First-principles data

Task: estimate the WC result for rock-salt InN in Fm-3m (-2.4% biaxial strain in the (001) plane).
Answer: strain energy per atom 15.71 meV atom⁻¹ and mean in-plane normal stress in the tension-positive convention -8.736 GPa

Q: What does PET-OMat-S (machine-learned potential) give for trigonal CoNi3Sn2 in P-3m1, no. 164 (-1.2% biaxial strain in the (0001) plane)?
A: The strain energy per atom is 4.620 meV atom⁻¹ and the mean in-plane normal stress in the tension-positive convention is -4.504 GPa.

Task: estimate the MEAM (force field) result for tetragonal Fe3CoMnNi in P4mm, no. 99 (-1.6% biaxial strain in the (001) plane).
Answer: strain energy per atom 2.139 meV atom⁻¹ and mean in-plane normal stress in the tension-positive convention -1.714 GPa

Q: What does GGA-PBEsol give for triclinic Ge6TeSe3S2 in P1, no. 1 (-1% biaxial strain in the (001) plane)?
A: The strain energy per atom is 1.832 meV atom⁻¹ and the mean in-plane normal stress in the tension-positive convention is -1.245 GPa.

Task: estimate the rigid-ion Morse (force field) result for monoclinic BaCa3Ge4O12 in Pm, no. 6 (-3.6% biaxial strain in the (100) plane, other dimensions held) (remark: doubtful).
Answer: strain energy per atom 49.20 meV atom⁻¹ and mean in-plane normal stress in the tension-positive convention -21.88 GPa

Q: What does PET-OMat-S (machine-learned potential) give for La4Pb2O in I4/mmm (-3.6% uniaxial strain along [100])?
A: The strain energy per atom is 8.773 meV atom⁻¹ and the uniaxial stress (tension positive) is -2.697 GPa.

Q: What does GGA-PBEsol give for trigonal La3YLu2O9 in P3m1, no. 156 (-3% biaxial strain in the (10-10) plane)?
A: The strain energy per atom is 8.778 meV atom⁻¹ and the mean in-plane normal stress in the tension-positive convention is -3.349 GPa.

Task: estimate the SevenNet-l3i5 (machine-learned potential) result for tetragonal SrNi2P2 in I4/mmm, no. 139 (-1.2% biaxial strain in the (110) plane).
Answer: strain energy per atom 1.183 meV atom⁻¹ and mean in-plane normal stress in the tension-positive convention -0.948 GPa

Task: estimate the WC result for c-TiS2 (-0.8% uniaxial strain along [001]).
Answer: strain energy per atom 0.208 meV atom⁻¹ and uniaxial stress (tension positive) -0.460 GPa

Q: What does rev-vdW-DF2 give for hexagonal W3Se2Te4 in P-6m2, no. 187 (+2% biaxial strain in the (0001) plane)?
A: The strain energy per atom is 9.892 meV atom⁻¹ and the mean in-plane normal stress in the tension-positive convention is 3.167 GPa.

Task: estimate the SevenNet-0 (machine-learned potential) result for tetragonal FeCo2PtN in P4/mmm, no. 123 (-1% biaxial strain in the (001) plane).
Answer: strain energy per atom 2.487 meV atom⁻¹ and mean in-plane normal stress in the tension-positive convention -3.814 GPa

Task: estimate the MEAM (force field) result for monoclinic MnFe2Ni8 in C2/m, no. 12 (+3.6% uniaxial strain along [100]).
Answer: strain energy per atom 7.427 meV atom⁻¹ and uniaxial stress (tension positive) 5.669 GPa

Q: What does MACE-MPA-0 (machine-learned potential) give for monoclinic GeSi5 in P2/c, no. 13 (+3% biaxial strain in the (001) plane, other dimensions held)?
A: The strain energy per atom is 20.64 meV atom⁻¹ and the mean in-plane normal stress in the tension-positive convention is 5.014 GPa.

Task: estimate the SevenNet-l3i5 (machine-learned potential) result for monoclinic Hf2Co3Ni4 in C2/m, no. 12 (-2.4% biaxial strain in the (010) plane, other dimensions held).
Answer: strain energy per atom 20.18 meV atom⁻¹ and mean in-plane normal stress in the tension-positive convention -11.22 GPa

Q: What does GGA-PBEsol give for cubic Ba2UZnO6 in Fm-3m, no. 225 (+4.5% biaxial strain in the (001) plane, other dimensions held)?
A: The strain energy per atom is 40.26 meV atom⁻¹ and the mean in-plane normal stress in the tension-positive convention is 8.317 GPa.

Q: What does PET-MAD-S 1.6 (machine-learned potential) give for tetragonal Ti8Fe6IrPt in I4/mmm, no. 139 (-3% biaxial strain in the (110) plane, other dimensions held)?
A: The strain energy per atom is 31.30 meV atom⁻¹ and the mean in-plane normal stress in the tension-positive convention is -13.26 GPa.